Within r²SCAN+U shifted to the HSE06 gap, MnZnO2 in Pna2_1, no. 33 is found to have a n(0) of 1.97, an electronic dielectric constant of 3.87, a n at 589 nm of 2.09, an optical birefringence (λ → ∞) of 0.008, a double refraction for 589 nm light of 0.032 and a direct absorption edge (α = 1 μm⁻¹) of 2.29 eV.

Within r²SCAN+U shifted to the HSE06 gap, WIn6MgO12 in P-1, no. 2 is found to have a n(0) of 2.12, an electronic dielectric constant of 4.51, a n at 589 nm of 2.22, an optical birefringence (λ → ∞) of 0.099, a double refraction for 589 nm light of 0.107 and a direct absorption edge (α = 1 μm⁻¹) of 2.06 eV.

BeK3H5 in I4/mcm, no. 140 was studied in r²SCAN shifted to the HSE06 gap, where its n(0) equals 1.61, its electronic dielectric constant equals 2.60, its n at 589 nm equals 1.64, its optical birefringence (λ → ∞) equals 0.010, its double refraction for 589 nm light equals 0.011 and its Abbe number equals 29.

BiIrS in Pca21 was studied in r²SCAN shifted to the HSE06 gap, where its n(0) equals 4.11, its electronic dielectric constant equals 16.9, its n at 589 nm equals 5.24, its optical birefringence (λ → ∞) equals 0.142, its double refraction for 589 nm light equals 0.360 and its direct absorption edge (α = 1 μm⁻¹) equals 1.72 eV.

Within r²SCAN+rVV10 shifted to the HSE06 gap, UPm2Tl2S6 in C2/m, no. 12 is found to have a n(0) of 2.31, an electronic dielectric constant of 5.34, a n at 589 nm of 2.42, an optical birefringence (λ → ∞) of 0.073, a double refraction for 589 nm light of 0.098 and a direct absorption edge (α = 1 μm⁻¹) of 2.65 eV.

Within r²SCAN+rVV10 shifted to the HSE06 gap, UNd2Sr3As6 in C2/m, no. 12 is found to have a n(0) of 3.44, an electronic dielectric constant of 11.9, a n at 589 nm of 4.24, an optical birefringence (λ → ∞) of 0.282, a double refraction for 589 nm light of 1.495 and a direct absorption edge (α = 1 μm⁻¹) of 1.21 eV.

Within r²SCAN shifted to the HSE06 gap, RbTa3O12Se2 in P-3m1, no. 164 is found to have a n(0) of 1.95, an electronic dielectric constant of 3.80, a n at 589 nm of 2.00, an optical birefringence (λ → ∞) of 0.174, a double refraction for 589 nm light of 0.196 and an Abbe number of 27.

Within r²SCAN+U shifted to the HSE06 gap, AlMnCoO4 in P4_122, no. 91 is found to have a n(0) of 2.01, an electronic dielectric constant of 4.04, a n at 589 nm of 2.08, an optical birefringence (λ → ∞) of 0.194, a double refraction for 589 nm light of 0.232 and a direct absorption edge (α = 1 μm⁻¹) of 2.85 eV.

Within r²SCAN+rVV10 shifted to the HSE06 gap, Rb2N2Te in C2/c, no. 15 is found to have a n(0) of 2.01, an electronic dielectric constant of 4.04, a n at 589 nm of 2.26, an optical birefringence (λ → ∞) of 0.021, a double refraction for 589 nm light of 0.013 and a direct absorption edge (α = 1 μm⁻¹) of 2.76 eV.

Within r²SCAN+rVV10 shifted to the HSE06 gap, CsH in Pm-3m is found to have a n(0) of 1.83, an electronic dielectric constant of 3.35, a n at 589 nm of 1.90, an Abbe number of 16, a direct absorption edge (α = 1 μm⁻¹) of 3.66 eV and a calculated absorption threshold measured from the band-gap energy of 0.01 eV. Experiment gives CsH (Fm-3m) a refractive index of 1.28 (at 589 nm).

Within r²SCAN+rVV10 shifted to the HSE06 gap, ZrGeTeSe3 in Cmc21 is found to have a n(0) of 3.33, an electronic dielectric constant of 11.1, a n at 589 nm of 3.30, an optical birefringence (λ → ∞) of 0.499, a double refraction for 589 nm light of 1.078 and a direct absorption edge (α = 1 μm⁻¹) of 1.21 eV.

Within r²SCAN shifted to the HSE06 gap, Na14Zn2S9 in P-3 is found to have a n(0) of 1.87, an electronic dielectric constant of 3.51, a n at 589 nm of 1.95, an optical birefringence (λ → ∞) of 0.004, a double refraction for 589 nm light of 0.004 and an Abbe number of 16.

BaYAuTe2Se in Cmcm was studied in r²SCAN+rVV10 shifted to the HSE06 gap, where its n(0) equals 2.89, its electronic dielectric constant equals 8.38, its n at 589 nm equals 3.37, its optical birefringence (λ → ∞) equals 0.028, its double refraction for 589 nm light equals 0.171 and its direct absorption edge (α = 1 μm⁻¹) equals 1.97 eV.

ordered In0.25Al0.75N in Cm, no. 8 was studied in r²SCAN shifted to the HSE06 gap, where its n(0) equals 2.12, its electronic dielectric constant equals 4.51, its n at 589 nm equals 2.18, its optical birefringence (λ → ∞) equals 0.068, its double refraction for 589 nm light equals 0.078 and its Abbe number equals 27.

Within r²SCAN+rVV10 shifted to the HSE06 gap, PuY2K3S6 in C2/m, no. 12 is found to have a n(0) of 2.07, an electronic dielectric constant of 4.30, a n at 589 nm of 2.15, an optical birefringence (λ → ∞) of 0.124, a double refraction for 589 nm light of 0.155 and a direct absorption edge (α = 1 μm⁻¹) of 3.06 eV.

Within r²SCAN shifted to the HSE06 gap + SOC, CaTl2P4O12 in I-4, no. 82 is found to have a n(0) of 1.75, an electronic dielectric constant of 3.05, a n at 589 nm of 1.77, an optical birefringence (λ → ∞) of 0.053, a double refraction for 589 nm light of 0.062 and an Abbe number of 37.